Relaxed structures from a DFT study of N on O's site next to N on O's site in GeO2 (P42/mnm)

They can include metastable forms, forms that only their symmetry keeps from distorting, and reference structures, such as a clean host or a free molecule. Many lattices were held, and may come from another functional. Learned potentials proposed many of the starting structures, and made any amorphous part.

A supercell with the defect (48 Ge, 2 N and 94 O atoms, charge -1, net moment 1 μB), relaxed in HSE06:
144
Lattice="0 8.8233 8.6103 8.8233 0 -8.6103 0 8.8233 -8.6103" pbc="T T T"
O 7.466 7.463 -14.349
Ge 8.814 8.839 -14.342
O 7.971 5.265 -12.915
O 5.269 7.969 -12.918
O 7.962 9.677 -12.906
O 7.471 7.469 -11.483
Ge 4.423 8.819 -11.48
O 5.775 10.175 -11.482
O 7.475 11.885 -11.48
O 3.6 9.67 -10.06
O 7.96 5.274 -10.044
Ge 6.619 6.617 -10.047
O 5.282 7.961 -10.047
O 7.973 9.678 -10.044
Ge 6.618 11.033 -10.046
O 5.277 12.386 -10.05
O 7.974 14.087 -10.048
O 7.464 3.062 -8.614
O 5.761 5.76 -8.612
O 3.079 7.457 -8.624
O 7.475 7.473 -8.611
Ge 4.411 8.821 -8.611
N 1.35 10.175 -8.599
O 5.775 10.175 -8.61
O 3.093 11.913 -8.609
O 7.477 11.885 -8.61
Ge 6.618 2.2 -7.172
O 5.263 3.558 -7.174
O 3.561 5.259 -7.174
O 7.957 5.275 -7.178
Ge 2.223 6.605 -7.177
Ge 6.618 6.616 -7.176
N 0.852 7.943 -7.172
O 5.278 7.958 -7.177
O 3.597 9.668 -7.159
O 7.972 9.679 -7.176
Ge 2.175 11.006 -7.206
Ge 6.618 11.033 -7.175
O 5.279 12.386 -7.17
O 7.981 14.093 -7.175
Ge 6.615 15.447 -7.184
O 7.909 0.859 -7.149
O 3.054 11.876 -5.754
O 5.744 1.365 -5.73
O 3.059 3.058 -5.735
O 7.46 3.072 -5.732
Ge 4.412 4.407 -5.734
Ge 8.818 4.421 -5.741
O 1.363 5.745 -5.728
O 5.76 5.76 -5.736
O 3.082 7.457 -5.727
O 7.47 7.469 -5.739
Ge 4.423 8.819 -5.741
O 1.346 10.18 -5.716
O 5.776 10.175 -5.738
O 7.477 11.885 -5.74
Ge 4.404 13.226 -5.746
O 5.763 14.584 -5.744
O 3.559 0.851 -4.302
Ge 2.204 2.203 -4.291
Ge 6.616 2.21 -4.304
O 0.852 3.557 -4.302
O 5.261 3.556 -4.298
O 3.555 5.259 -4.299
O 7.968 5.268 -4.305
Ge 2.203 6.624 -4.302
Ge 6.612 6.613 -4.302
O 0.851 7.969 -4.284
O 5.271 7.972 -4.303
O 3.561 9.676 -4.306
O 7.965 9.673 -4.312
Ge 2.208 11.031 -4.314
Ge 6.62 11.03 -4.306
O 0.853 12.386 -4.306
O 5.264 12.38 -4.309
O 3.557 14.086 -4.311
Ge 6.617 15.435 -4.31
O 3.05 3.047 -2.852
Ge 0 4.417 -2.867
Ge 4.399 4.402 -2.863
O 1.352 5.772 -2.869
O 5.76 5.761 -2.867
O 3.062 7.474 -2.868
O 7.464 7.465 -2.879
Ge 0.003 8.821 -2.866
Ge 4.41 8.827 -2.872
Ge 8.821 8.816 -2.877
O 1.353 10.178 -2.869
O 5.752 10.183 -2.877
O 3.06 11.883 -2.874
O 7.467 11.886 -2.874
Ge 0.003 13.234 -2.873
Ge 4.411 13.235 -2.873
O 1.36 14.575 -2.88
O 5.763 14.584 -2.876
O 3.067 16.288 -2.877
O 7.929 9.656 -1.466
O 0.833 16.761 -1.475
Ge 2.179 2.165 -1.399
O 0.849 3.592 -1.446
O 3.562 5.276 -1.438
Ge 2.209 6.616 -1.434
Ge 6.622 6.622 -1.431
O 0.857 7.972 -1.43
O 5.261 7.974 -1.437
O 3.553 9.679 -1.436
Ge 2.204 11.029 -1.437
Ge 6.62 11.022 -1.439
O 0.853 12.375 -1.438
O 5.266 12.379 -1.44
O 3.559 14.086 -1.441
Ge 2.194 15.449 -1.442
Ge 0.045 0.07 -0.011
Ge 0 4.405 0
Ge 4.404 4.403 0
O 1.351 5.773 0.001
O 5.759 5.758 -0.001
O 3.061 7.476 0.001
O 7.462 7.474 -0.002
Ge -0.001 8.822 0.001
Ge 4.413 8.828 -0.001
O 1.352 10.176 0.001
O 5.748 10.185 -0.004
O 3.06 11.883 0
Ge 0.006 13.237 -0.002
Ge 4.415 13.233 -0.006
O 1.368 14.562 -0.013
O 3.564 5.277 1.44
Ge 2.209 6.617 1.435
O 0.856 7.972 1.435
O 5.261 7.975 1.437
O 3.554 9.679 1.435
Ge 2.206 11.028 1.438
O 0.856 12.378 1.435
O 0.848 3.601 1.452
O 1.351 5.775 2.871
O 3.061 7.476 2.869
Ge -0.001 8.822 2.869
Ge 4.41 8.829 2.873
O 1.352 10.175 2.871
Ge 0.006 13.234 2.873
Ge 2.207 6.619 4.302
O 0.851 7.964 4.295
O 1.343 10.166 5.722
